We ran DFT (PBE) on Ge1 Na1 O5 Sb1 in No. 15 and found that its magnetization M is 0.00 μB per atom.

We ran r2SCAN+rVV10 on Mo3 Rb1 Te3 in No. 176 and found that its magnetization M is 0.00 μB per atom.

When C2 Co1 Th1 in No. 38 is calculated with r2SCAN meta-GGA, the magnetization M is 0.00 μB per atom.

When Au1 F2 Gd3 O4 in No. 2 is calculated with r2SCAN meta-GGA, the magnetization M is 0.00 μB per atom.

We ran r2SCAN meta-GGA on Fe1 Mn1 N3 Si1 in No. 4 and found that its magnetization M is 0.00 μB per atom.

We ran r2SCAN meta-GGA on FeB-type YbAg and found that its magnetization M is 0.00 μB per atom.

When O6 Pa1 Sr1 Ta1 in No. 188 is calculated with r2SCAN meta-GGA, the magnetization M is 0.00 μB per atom.

We ran r2SCAN meta-GGA on Cs1 In1 O6 Pb2 in No. 12 and found that its magnetization M is 0.00 μB per atom.

We ran r2SCAN+rVV10 on Br6 Pt1 Rb2 in No. 164 and found that its magnetization M is 0.00 μB per atom.

We ran r2SCAN meta-GGA on Mn1 N1 in No. 66 and found that its magnetization M is 0.00 μB per atom.

We ran r2SCAN+rVV10 on Cl2 Nb1 O4 U1 in No. 2 and found that its magnetization M is 0.00 μB per atom.

When LaCd2 in P6/mmm is calculated with DFT (PBE), the magnetization M is 0.00 μB per atom.

When Ge2 Lu3 O14 Sb1 Zn3 in No. 150 is calculated with HSE06 hybrid DFT, the magnetization M is 0.00 μB per atom.

When LiZrIrSn in P63mc is calculated with r2SCAN meta-GGA, the magnetization M is 0.00 μB per atom.

In the lab, Mn3Ge (I4/mmm) shows a saturation moment per atom of 0.23 μB (D0_22, 298 K, composition Mn3.4Ge). When tetragonal Mn3Ge in No. 139 is calculated with DFT (PBE), the magnetization M is 0.24 μB per atom.

We ran DFT (PBE) on Cs2 Ge1 Li2 O4 in No. 2 and found that its magnetization M is 0.00 μB per atom.

When MnO(SO4)·H2O in No. 5 is calculated with r2SCAN meta-GGA, the magnetization M is 0.00 μB per atom.

When Sc2Mo2AlC3 in P63/mmc is calculated with r2SCAN meta-GGA, the magnetization M is 0.01 μB per atom.

When CsFe2Se3 in Cmcm is calculated with r2SCAN meta-GGA, the magnetization M is 0.00 μB per atom.

When Mg2 Po1 Te1 in No. 122 is calculated with r2SCAN+rVV10, the magnetization M is 0.00 μB per atom.

We ran r2SCAN meta-GGA on Pt1 Si3 Th2 in No. 191 and found that its magnetization M is 0.00 μB per atom.

When norsethite BaMg(CO3)2 in No. 167 is calculated with r2SCAN meta-GGA, the magnetization M is 0.00 μB per atom.

We ran DFT (PBE) on Ir5 Ru2 V1 in No. 65 and found that its magnetization M is 0.00 μB per atom.

We ran r2SCAN meta-GGA on Cr1 F6 Pt1 Rb1 in No. 216 and found that its magnetization M is 0.56 μB per atom.